First-principles data

Task: estimate the HSE06 result for CuF2Na (#166).
Answer: ΔHf -2.07 eV atom⁻¹

Q: What does PBEsol give for Cu2Sn (#227)?
A: The ΔHf is 0.02 eV atom⁻¹.

Task: estimate the LDA result for barium molybdate (BaMoO4) (#11) (remark: doubtful: it includes the strain energy of another functional's geometry).
Answer: ΔHf -2.80 eV atom⁻¹
In the lab, BaMoO4 (I41/a) shows a formation enthalpy of -370 kcal/mol (298 K).

Task: estimate the PBEsol result for Al4As4GaP (#160).
Answer: ΔHf -0.43 eV atom⁻¹